Relaxed structures from a DFT study of a neutral Be atom on In's site in clean InP(110)

They can include metastable forms and reference structures, such as a clean host or a free molecule. Learned potentials proposed many of the starting structures, and made any amorphous part.

A slab (BeH12In53P54, net moment 1 μB), relaxed in r2SCAN+rVV10 with the first 24 atoms held:
120
Lattice="12.4857 0 0 0 11.7716 0 0 0 30" pbc="T T F"
H 0 1.01 6
H 4.162 1.01 6
H 8.324 1.01 6
H 0 6.896 6
H 4.162 6.896 6
H 8.324 6.896 6
H 2.081 3.589 6.261
H 6.243 3.589 6.261
H 10.405 3.589 6.261
H 2.081 9.475 6.261
H 6.243 9.475 6.261
H 10.405 9.475 6.261
In 0 0 7.429
In 4.162 0 7.429
In 8.324 0 7.429
P 2.081 4.414 7.429
P 6.243 4.414 7.429
P 10.405 4.414 7.429
In 0 5.886 7.429
In 4.162 5.886 7.429
In 8.324 5.886 7.429
P 2.081 10.3 7.429
P 6.243 10.3 7.429
P 10.405 10.3 7.429
P 0 1.382 9.542
P 4.162 1.38 9.542
P 8.324 1.381 9.542
In 2.081 2.854 9.464
In 6.242 2.852 9.462
In 10.405 2.854 9.466
P 0 7.267 9.542
P 4.162 7.268 9.542
P 8.324 7.269 9.54
In 2.081 8.74 9.465
In 6.243 8.741 9.466
In 10.405 8.741 9.465
P 2.082 4.318 11.56
P 6.242 4.319 11.556
P 10.404 4.315 11.565
In -0.001 5.787 11.606
In 4.162 5.79 11.609
In 8.325 5.787 11.603
P 2.08 10.201 11.565
P 6.243 10.202 11.567
P 10.405 10.204 11.563
In 0.001 11.675 11.608
In 4.161 11.672 11.606
In 8.324 11.674 11.609
In 6.242 2.852 13.643
P 0.002 1.383 13.676
P 4.162 1.381 13.672
P 8.323 1.381 13.677
In 2.082 2.854 13.652
In 10.405 2.851 13.659
P 4.162 7.266 13.681
P 8.325 7.266 13.67
P 12.484 7.263 13.675
In 2.079 8.734 13.657
In 6.243 8.736 13.659
In 10.406 8.736 13.653
P 2.082 4.321 15.74
P 6.242 4.326 15.725
In 8.329 5.792 15.743
P 2.079 10.201 15.746
P 10.406 10.206 15.74
In 0.001 11.675 15.747
In 4.16 11.671 15.741
In 8.323 11.672 15.749
P 10.404 4.311 15.755
In 4.16 5.797 15.761
In 12.483 5.79 15.752
P 6.242 10.201 15.75
P 0.006 1.379 17.822
P 4.16 1.374 17.813
P 8.318 1.374 17.826
In 6.239 2.847 17.8
In 2.083 2.857 17.83
P 4.16 7.274 17.838
P 8.33 7.287 17.805
P 12.483 7.277 17.819
In 2.08 8.749 17.849
In 10.411 8.762 17.846
In 10.405 2.845 17.851
In 6.239 8.748 17.854
In 8.33 5.787 19.847
P 2.08 4.302 19.917
P 6.235 4.33 19.864
P 10.408 4.307 19.94
In 0.008 5.792 19.879
In 4.142 5.806 19.916
P 10.411 10.23 19.936
In 0.027 11.697 19.905
In 4.161 11.66 19.874
In 8.302 11.681 19.904
P 2.087 10.172 19.964
P 6.234 10.165 19.976
P 8.33 7.308 21.92
P 0.045 1.436 21.994
P 4.157 1.381 21.966
P 8.31 1.426 21.996
In 6.207 2.877 21.974
P 12.476 7.278 21.968
In 2.137 2.938 22.112
In 10.422 2.869 22.085
P 4.146 7.132 22.099
In 2.111 8.689 22.101
In 6.176 8.681 22.116
In 10.42 8.774 22.062
Be 3.98 5.505 23.467
In 8.436 5.458 23.61
In 0.014 11.283 23.621
In 4.159 11.259 23.631
In 8.307 11.264 23.619
In 0.111 5.396 23.656
P 6.002 4.67 23.798
P 2.336 4.376 24.19
P 10.451 4.168 24.316
P 2.079 10.031 24.295
P 6.238 10.027 24.303
P 10.406 10.056 24.28

A slab (BeH12In53P54, net moment 1 μB), relaxed in r2SCAN+rVV10 with the first 24 atoms held:
120
Lattice="12.4857 0 0 0 11.7716 0 0 0 30" pbc="T T F"
H 0 1.01 6
H 4.162 1.01 6
H 8.324 1.01 6
H 0 6.896 6
H 4.162 6.896 6
H 8.324 6.896 6
H 2.081 3.589 6.261
H 6.243 3.589 6.261
H 10.405 3.589 6.261
H 2.081 9.475 6.261
H 6.243 9.475 6.261
H 10.405 9.475 6.261
In 0 0 7.429
In 4.162 0 7.429
In 8.324 0 7.429
P 2.081 4.414 7.429
P 6.243 4.414 7.429
P 10.405 4.414 7.429
In 0 5.886 7.429
In 4.162 5.886 7.429
In 8.324 5.886 7.429
P 2.081 10.3 7.429
P 6.243 10.3 7.429
P 10.405 10.3 7.429
P 0 1.383 9.54
P 4.162 1.383 9.54
P 8.324 1.382 9.541
In 2.081 2.856 9.469
In 6.243 2.854 9.465
In 10.404 2.854 9.465
P 0 7.267 9.542
P 4.161 7.267 9.542
P 8.324 7.268 9.542
In 2.081 8.74 9.464
In 6.242 8.74 9.465
In 10.405 8.74 9.465
P 2.081 4.314 11.573
P 6.244 4.316 11.563
P 10.404 4.316 11.563
In 0 5.785 11.606
In 4.161 5.785 11.606
In 8.324 5.788 11.607
P 2.081 10.205 11.561
P 6.241 10.203 11.564
P 10.406 10.203 11.564
In 0 11.676 11.605
In 4.162 11.676 11.605
In 8.324 11.672 11.604
P 4.163 1.382 13.673
P 8.324 1.374 13.675
P 12.484 1.382 13.673
In 2.081 2.851 13.671
In 6.246 2.851 13.655
In 10.401 2.851 13.655
P 0.001 7.267 13.671
P 4.16 7.267 13.671
P 8.324 7.269 13.674
In 2.081 8.739 13.651
In 6.242 8.737 13.655
In 10.406 8.737 13.655
P 6.245 4.325 15.74
P 10.402 4.325 15.74
In 0.003 5.789 15.74
In 4.159 5.789 15.74
P 2.081 10.203 15.741
P 6.237 10.196 15.75
P 10.41 10.196 15.75
In 0 11.676 15.743
In 4.162 11.676 15.743
In 8.324 11.664 15.746
P 2.081 4.315 15.769
In 8.324 5.8 15.752
P 0 1.389 17.805
P 4.162 1.389 17.805
P 8.324 1.394 17.801
In 6.24 2.863 17.833
In 10.407 2.863 17.833
P 0.012 7.251 17.824
P 4.15 7.251 17.824
P 8.324 7.29 17.822
In 2.081 8.74 17.834
In 2.081 2.864 17.881
In 6.225 8.743 17.855
In 10.422 8.743 17.855
P 6.244 4.322 19.927
P 10.404 4.322 19.927
In 0.053 5.73 19.86
In 4.109 5.73 19.86
In 8.324 5.807 19.878
P 2.081 10.192 19.922
P 6.228 10.225 19.931
P 10.419 10.225 19.931
In 0.023 11.719 19.895
In 4.139 11.719 19.895
In 8.324 11.687 19.859
P 2.081 4.178 20.086
Be 2.081 2.747 21.832
P 8.324 1.426 21.937
P 0.217 1.54 21.904
P 3.945 1.54 21.904
P 4.171 7.307 21.911
P 12.476 7.307 21.911
In 6.166 2.815 22.02
In 10.482 2.815 22.021
P 8.324 7.293 21.986
In 2.081 8.775 22.083
In 6.246 8.793 22.074
In 10.402 8.793 22.074
P 2.081 4.184 23.471
In 4.307 5.393 23.506
In 12.341 5.393 23.506
In 0.049 11.393 23.528
In 4.113 11.393 23.528
In 8.324 5.367 23.606
In 8.324 11.311 23.602
P 6.193 10.149 24.245
P 10.455 10.149 24.245
P 6.261 4.097 24.284
P 10.386 4.097 24.284
P 2.081 10.099 24.264

A slab (BeH12In53P54), relaxed in r2SCAN+rVV10 with the first 24 atoms held:
120
Lattice="12.4857 0 0 0 11.7716 0 0 0 30" pbc="T T F"
H 0 1.01 6
H 4.162 1.01 6
H 8.324 1.01 6
H 0 6.896 6
H 4.162 6.896 6
H 8.324 6.896 6
H 2.081 3.589 6.261
H 6.243 3.589 6.261
H 10.405 3.589 6.261
H 2.081 9.475 6.261
H 6.243 9.475 6.261
H 10.405 9.475 6.261
In 0 0 7.429
In 4.162 0 7.429
In 8.324 0 7.429
P 2.081 4.414 7.429
P 6.243 4.414 7.429
P 10.405 4.414 7.429
In 0 5.886 7.429
In 4.162 5.886 7.429
In 8.324 5.886 7.429
P 2.081 10.3 7.429
P 6.243 10.3 7.429
P 10.405 10.3 7.429
P 0.01 1.395 9.525
P 4.153 1.395 9.525
P 8.324 1.389 9.529
In 2.081 2.896 9.525
In 6.237 2.854 9.46
In 10.411 2.854 9.46
P 8.324 7.294 9.533
In 2.081 8.739 9.461
In 6.218 8.746 9.476
In 10.431 8.746 9.476
P 0.016 7.242 9.557
P 4.147 7.242 9.556
P 6.238 4.331 11.54
P 10.411 4.331 11.54
P 2.082 10.23 11.535
P 6.208 10.257 11.547
P 10.442 10.257 11.547
In 0.072 5.72 11.607
In 4.092 5.72 11.607
In 8.325 5.793 11.581
In 8.325 11.681 11.591
In 0.04 11.764 11.643
In 4.125 11.764 11.643
P 2.082 4.154 11.759
P 8.326 1.428 13.626
P 0.233 1.578 13.623
P 3.933 1.577 13.623
In 6.166 2.835 13.612
In 10.486 2.835 13.611
Be 2.084 2.873 13.61
P 0.006 7.275 13.624
P 4.159 7.275 13.624
P 8.325 7.302 13.626
In 2.083 8.754 13.611
In 6.23 8.758 13.608
In 10.422 8.758 13.608
P 2.083 4.175 15.441
In 0.037 0.005 15.615
In 4.13 0.005 15.614
In 0.072 5.734 15.649
In 4.095 5.734 15.649
P 6.241 4.342 15.679
P 10.412 4.342 15.679
In 8.327 5.805 15.68
P 2.083 10.246 15.68
P 6.212 10.271 15.663
P 10.44 10.271 15.663
In 8.327 11.7 15.675
P 0.009 1.421 17.735
P 4.16 1.421 17.735
P 8.327 1.413 17.745
In 2.085 2.913 17.662
P 0.019 7.27 17.7
P 4.149 7.27 17.701
P 8.327 7.324 17.726
In 6.219 8.772 17.735
In 10.436 8.772 17.735
In 6.243 2.887 17.769
In 10.412 2.887 17.769
In 2.085 8.769 17.757
P 2.085 4.334 19.799
In 0.009 5.826 19.784
In 4.16 5.826 19.785
In 8.328 5.841 19.789
P 6.238 10.213 19.844
P 10.417 10.213 19.844
In 0.007 11.709 19.785
In 4.163 11.708 19.786
In 8.328 11.692 19.791
P 6.25 4.35 19.858
P 10.405 4.35 19.858
P 2.085 10.219 19.855
P 0.002 1.429 21.874
P 4.168 1.429 21.874
P 8.328 1.419 21.879
P 0.006 7.31 21.88
P 4.164 7.31 21.88
P 8.328 7.318 21.889
In 2.085 2.904 21.952
In 6.251 2.901 21.995
In 10.405 2.901 21.996
In 2.085 8.787 22.004
In 6.243 8.787 21.997
In 10.413 8.787 21.997
In 0.004 5.418 23.542
In 4.169 5.418 23.542
In 0.007 11.319 23.547
In 4.165 11.319 23.547
In 8.329 5.425 23.551
In 8.329 11.309 23.552
P 2.086 4.177 24.181
P 6.25 4.188 24.215
P 10.409 4.188 24.215
P 2.086 10.084 24.215
P 6.243 10.08 24.212
P 10.414 10.08 24.212

A slab (BeH12In53P54, net moment 0.8 μB), relaxed in r2SCAN+rVV10 with the first 24 atoms held:
120
Lattice="12.4857 0 0 0 11.7716 0 0 0 30" pbc="T T F"
H 0 1.01 6
H 4.162 1.01 6
H 8.324 1.01 6
H 0 6.896 6
H 4.162 6.896 6
H 8.324 6.896 6
H 2.081 3.589 6.261
H 6.243 3.589 6.261
H 10.405 3.589 6.261
H 2.081 9.475 6.261
H 6.243 9.475 6.261
H 10.405 9.475 6.261
In 0 0 7.429
In 4.162 0 7.429
In 8.324 0 7.429
P 2.081 4.414 7.429
P 6.243 4.414 7.429
P 10.405 4.414 7.429
In 0 5.886 7.429
In 4.162 5.886 7.429
In 8.324 5.886 7.429
P 2.081 10.3 7.429
P 6.243 10.3 7.429
P 10.405 10.3 7.429
P 0.002 1.384 9.54
P 4.162 1.385 9.538
P 8.322 1.384 9.54
In 2.082 2.859 9.468
In 6.242 2.859 9.468
In 10.405 2.855 9.466
P -0.001 7.268 9.539
P 4.162 7.263 9.549
P 8.324 7.268 9.539
In 2.083 8.738 9.466
In 6.241 8.738 9.466
In 10.405 8.741 9.466
P 2.081 4.324 11.563
P 6.243 4.324 11.563
P 10.405 4.314 11.566
In 4.162 5.796 11.632
In 8.327 5.793 11.609
In 12.482 5.793 11.609
P 2.083 10.204 11.56
P 6.241 10.204 11.56
P 10.405 10.211 11.557
In 0.003 11.677 11.606
In 4.162 11.677 11.602
In 8.321 11.677 11.606
P 0.008 1.378 13.675
P 4.162 1.384 13.665
P 8.316 1.378 13.675
In 10.405 2.844 13.66
In 2.083 2.86 13.658
In 6.24 2.86 13.658
P 4.162 7.269 13.707
P 8.327 7.285 13.664
P 12.482 7.285 13.664
In 2.087 8.747 13.66
In 6.237 8.747 13.66
In 10.405 8.763 13.662
P 2.087 4.34 15.726
P 6.237 4.34 15.726
P 10.405 4.334 15.727
In 0.004 5.804 15.736
In 8.32 5.804 15.736
P 10.405 10.244 15.744
In 4.162 11.683 15.743
In 4.162 5.829 15.826
P 2.096 10.187 15.763
P 6.227 10.187 15.763
In 0.028 11.69 15.767
In 8.295 11.69 15.767
P 4.162 1.425 17.781
P 0.033 1.456 17.799
P 8.29 1.455 17.799
In 10.405 2.885 17.834
P 0.003 7.295 17.791
P 8.32 7.295 17.791
In 10.405 8.76 17.826
In 2.119 2.959 17.882
In 6.205 2.958 17.882
In 2.151 8.683 17.852
In 6.173 8.683 17.852
P 4.162 7.117 18.014
In 0.075 5.79 19.842
Be 4.162 5.829 19.834
In 8.249 5.791 19.841
In 0.01 11.719 19.836
In 4.162 11.71 19.834
In 8.314 11.719 19.836
P 10.405 4.362 19.904
P 2.31 4.522 19.879
P 6.014 4.523 19.88
P 2.081 10.223 19.883
P 6.242 10.223 19.883
P 10.405 10.243 19.894
P 4.162 7.19 21.607
P 4.162 1.447 21.906
P 0.035 1.471 21.9
P 8.289 1.472 21.901
P 0 7.318 21.908
P 8.323 7.318 21.907
In 10.405 2.901 22.039
In 2.114 2.986 21.954
In 6.21 2.986 21.954
In 2.144 8.714 21.984
In 6.179 8.714 21.984
In 10.405 8.786 22.032
In 4.16 5.487 23.452
In 0.035 11.315 23.532
In 4.161 11.31 23.545
In 8.289 11.315 23.532
In 0.003 5.434 23.579
In 8.323 5.436 23.579
P 2.11 4.235 24.202
P 6.214 4.239 24.199
P 10.405 4.206 24.249
P 2.099 10.042 24.185
P 6.224 10.043 24.185
P 10.405 10.137 24.207

A slab (BeH12In53P54, net moment 0.5 μB), relaxed in r2SCAN+rVV10 with the first 24 atoms held:
120
Lattice="12.4857 0 0 0 11.7716 0 0 0 30" pbc="T T F"
H 0 1.01 6
H 4.162 1.01 6
H 8.324 1.01 6
H 0 6.896 6
H 4.162 6.896 6
H 8.324 6.896 6
H 2.081 3.589 6.261
H 6.243 3.589 6.261
H 10.405 3.589 6.261
H 2.081 9.475 6.261
H 6.243 9.475 6.261
H 10.405 9.475 6.261
In 0 0 7.429
In 4.162 0 7.429
In 8.324 0 7.429
P 2.081 4.414 7.429
P 6.243 4.414 7.429
P 10.405 4.414 7.429
In 0 5.886 7.429
In 4.162 5.886 7.429
In 8.324 5.886 7.429
P 2.081 10.3 7.429
P 6.243 10.3 7.429
P 10.405 10.3 7.429
P 0 1.386 9.539
P 4.161 1.386 9.539
P 8.324 1.378 9.542
In 2.081 2.864 9.484
In 6.245 2.857 9.467
In 10.402 2.857 9.467
P 0.002 7.267 9.54
P 4.16 7.267 9.54
P 8.324 7.274 9.536
In 2.081 8.741 9.464
In 6.24 8.742 9.467
In 10.408 8.742 9.467
P 2.081 4.314 11.598
P 6.246 4.332 11.555
P 10.402 4.332 11.555
In 0.007 5.794 11.61
In 4.155 5.794 11.61
In 8.324 5.81 11.61
P 2.081 10.205 11.557
P 6.234 10.2 11.565
P 10.414 10.2 11.565
In 0.004 11.683 11.608
In 4.158 11.683 11.608
In 8.324 11.664 11.608
In 6.239 2.862 13.644
In 10.409 2.862 13.644
P 0.006 1.399 13.659
P 4.156 1.399 13.659
P 8.324 1.392 13.654
In 2.081 2.888 13.74
P 0.016 7.248 13.69
P 4.145 7.248 13.69
P 8.324 7.304 13.67
In 2.081 8.746 13.655
In 6.214 8.75 13.675
In 10.433 8.75 13.675
P 6.238 4.337 15.72
P 10.409 4.337 15.72
In 8.324 5.8 15.723
P 2.081 10.24 15.717
P 6.209 10.267 15.731
P 10.439 10.267 15.731
In 8.324 11.695 15.734
In 0.036 0.001 15.791
In 4.126 0.001 15.791
In 0.069 5.729 15.752
In 4.092 5.729 15.752
P 2.081 4.168 15.948
P 8.324 1.443 17.77
P 0.231 1.59 17.77
P 3.93 1.59 17.77
Be 2.081 2.883 17.796
In 6.163 2.85 17.804
In 10.484 2.85 17.804
P 0.003 7.29 17.763
P 4.159 7.29 17.763
P 8.324 7.312 17.766
In 2.081 8.77 17.804
In 6.231 8.773 17.799
In 10.417 8.773 17.799
P 2.081 4.17 19.622
In 0.033 0.017 19.757
In 4.129 0.016 19.757
In 0.067 5.739 19.776
In 4.095 5.739 19.775
In 8.324 5.81 19.81
In 8.324 11.716 19.814
P 6.239 4.334 19.879
P 10.408 4.334 19.879
P 2.081 10.248 19.875
P 6.211 10.273 19.853
P 10.436 10.273 19.853
P 0.016 7.29 21.841
P 4.145 7.29 21.841
P 0.003 1.439 21.896
P 4.159 1.439 21.896
P 8.324 1.423 21.918
In 2.081 2.934 21.886
P 8.324 7.342 21.869
In 6.244 2.903 22.03
In 10.403 2.903 22.03
In 2.081 8.783 22.002
In 6.215 8.788 21.972
In 10.432 8.788 21.972
In 4.163 5.436 23.539
In 12.484 5.436 23.538
In 0.008 11.316 23.545
In 4.154 11.316 23.545
In 8.324 5.464 23.55
In 8.323 11.281 23.556
P 2.081 4.181 24.137
P 6.249 4.226 24.228
P 10.398 4.226 24.228
P 2.081 10.073 24.216
P 6.227 10.06 24.2
P 10.42 10.06 24.2

A slab (BeH12In53P54, net moment 0.2 μB), relaxed in r2SCAN+rVV10 with the first 24 atoms held:
120
Lattice="12.4857 0 0 0 11.7716 0 0 0 30" pbc="T T F"
H 0 1.01 6
H 4.162 1.01 6
H 8.324 1.01 6
H 0 6.896 6
H 4.162 6.896 6
H 8.324 6.896 6
H 2.081 3.589 6.261
H 6.243 3.589 6.261
H 10.405 3.589 6.261
H 2.081 9.475 6.261
H 6.243 9.475 6.261
H 10.405 9.475 6.261
In 0 0 7.429
In 4.162 0 7.429
In 8.324 0 7.429
P 2.081 4.414 7.429
P 6.243 4.414 7.429
P 10.405 4.414 7.429
In 0 5.886 7.429
In 4.162 5.886 7.429
In 8.324 5.886 7.429
P 2.081 10.3 7.429
P 6.243 10.3 7.429
P 10.405 10.3 7.429
P 0.009 1.395 9.525
P 4.153 1.395 9.525
P 8.324 1.39 9.529
In 2.081 2.896 9.525
In 6.237 2.854 9.46
In 10.411 2.854 9.46
P 8.324 7.294 9.533
In 2.081 8.739 9.461
In 6.217 8.746 9.476
In 10.431 8.746 9.476
P 0.016 7.242 9.556
P 4.146 7.242 9.556
P 6.238 4.332 11.54
P 10.41 4.332 11.54
P 2.081 10.23 11.535
P 6.206 10.257 11.547
P 10.442 10.257 11.547
In 0.072 5.72 11.608
In 4.091 5.72 11.608
In 8.324 5.793 11.581
In 8.324 11.681 11.591
In 0.039 11.765 11.643
In 4.124 11.765 11.643
P 2.081 4.154 11.76
P 8.324 1.428 13.626
P 0.232 1.579 13.623
P 3.931 1.579 13.623
In 6.165 2.836 13.612
In 10.485 2.836 13.612
Be 2.082 2.875 13.612
P 0.005 7.276 13.624
P 4.158 7.276 13.624
P 8.324 7.302 13.626
In 2.082 8.755 13.612
In 6.229 8.758 13.608
In 10.419 8.758 13.608
P 2.082 4.174 15.439
In 0.035 0.006 15.613
In 4.129 0.006 15.613
In 0.07 5.733 15.647
In 4.094 5.733 15.647
P 6.239 4.341 15.679
P 10.41 4.341 15.679
In 8.325 5.804 15.679
P 2.082 10.247 15.681
P 6.21 10.271 15.662
P 10.439 10.271 15.662
In 8.325 11.701 15.674
P 0.006 1.42 17.735
P 4.157 1.42 17.735
P 8.325 1.413 17.745
In 2.082 2.911 17.66
P 0.017 7.27 17.699
P 4.147 7.27 17.699
P 8.325 7.324 17.724
In 6.216 8.772 17.733
In 10.434 8.772 17.733
In 6.241 2.886 17.77
In 10.409 2.886 17.771
In 2.082 8.768 17.757
P 2.082 4.335 19.796
In 0.007 5.827 19.783
In 4.158 5.826 19.783
In 8.325 5.843 19.787
P 6.236 10.21 19.845
P 10.415 10.21 19.845
In 0.004 11.705 19.783
In 4.161 11.706 19.783
In 8.325 11.688 19.789
P 6.247 4.351 19.859
P 10.403 4.351 19.86
P 2.082 10.217 19.857
P 0 1.429 21.87
P 4.164 1.429 21.87
P 8.325 1.418 21.876
In 2.082 2.907 21.949
P 0.004 7.309 21.881
P 4.161 7.309 21.881
P 8.325 7.317 21.89
In 6.248 2.899 21.995
In 10.402 2.898 21.996
In 2.082 8.786 22.009
In 6.239 8.786 22.002
In 10.411 8.786 22.001
In 4.167 5.417 23.544
In 12.483 5.418 23.544
In 0.004 11.325 23.546
In 4.16 11.325 23.546
In 8.325 5.424 23.55
In 8.325 11.31 23.551
P 2.082 4.173 24.178
P 6.246 4.186 24.215
P 10.404 4.185 24.216
P 2.082 10.089 24.217
P 6.238 10.084 24.213
P 10.412 10.084 24.213
